DFT results

formula	symmetry	system	method	result
CoCuIn	P3m1	+1% biaxial strain in the (0001) plane	PBE	N(E) within ~0.2 eV of E$_F$ 0.747 states/eV per atom
zinc blende CuCl	F-43m	under biaxial strain of +1.5% in the (110) plane	PBE	lowest zone-center optical phonon frequency (negative if imaginary) 117.4 cm⁻¹
ilmenite-type MnNiO$_3$	-	-	SevenNet-0 (machine-learned potential)	C44 62.98 GPa; ν$_{VRH}$ 0.316; isotropic aggregate V$_P$ 6.500 km s⁻¹; speed of sound (shear waves, polycrystal) 3.371 km s⁻¹; Θ$_D$ (elastic) 522.6 K
4H-SiC	-	under biaxial strain of +2.25% in the (0001) plane	non-SCC DFTB (tight binding)	strain energy per atom 15.38 meV/atom; ⟨σ$_∥$⟩ (tension positive) 9.323 GPa